Formula; Symmetry; System; Theory; Remark; Result
gaseous LaMeCl2; -; name: dichloro(methyl)lanthanum; G0W0@ωB97X-D3(BJ)//ωB97X-D3(BJ); not checked against measurements; "binding energy of occupied level 7 (counted from the highest, with levels of like energy grouped) 21.1 eV; binding energy of occupied level 8 (counted from the highest, with levels of like energy grouped) 22.9 eV; binding energy of occupied level 9 (counted from the highest, with levels of like energy grouped) 23.3 eV; binding energy of occupied level 10 (counted from the highest, with levels of like energy grouped) 26.7 eV; binding energy of occupied level 11 (counted from the highest, with levels of like energy grouped) 27.0 eV"
single Ar atom inserted into amorphous Ti35Al15N50; -; in one cell, at the most stable site, with nearby atoms Ti 2.44, Al 2.70, N 2.70, N 2.76, Ti 2.89, Ti 3.03 Å away, without zero-point energy; PBEsol on rescaled r²SCAN geometries; "not checked against measurements; the glass itself settled at a site, which makes this unsure; a most stable site has a host atom moved to another place, and a lower one may have been missed; a learned potential made the glass"; solution energy at the most stable site (per atom, from Ar gas) 2.12 eV
amorphous Ga-Zn oxide (Ga:Zn = 1:2); -; "Zn atom (with a share of the trapped electrons; neighbours O at 1.94, 2.02 and 2.20 Å; nearest metal Ga at 2.60 Å; 1.49 Å from the defect) at an O vacancy (charge 0; the missing O was bonded to 1 Ga and 3 Zn; nearest metals Zn at 1.5 Å, Ga at 1.7 Å, Zn at 2.2 Å, Zn at 2.2 Å and Zn at 3.3 Å)"; r²SCAN ΔSCF; "not checked against measurements; a learned potential made the glass"; core-level Zn 2p binding-energy shift (relative to its element's mean in the defect-free film) -0.08 eV
monoclinic ZrO2; P2_1/c; cobalt replacing zirconium, charge -2, spin 3/2, about C1 symmetry, nucleus: O with 3 Zr at 2.11 to 2.21 Å and 1 Co at 2.23 Å, 2.23 Å from the atom with the most spin; PBEsol on HSE06 geometries; -; "isotropic ¹⁷O hyperfine coupling a -10.6 MHz; axial ¹⁷O hyperfine coupling b (A∥ = a + 2b) -2.56 MHz; quadrupole coupling eQVzz/h of ¹⁷O -0.86 MHz; net spin on the atom (in its Voronoi cell) 0.039 electrons"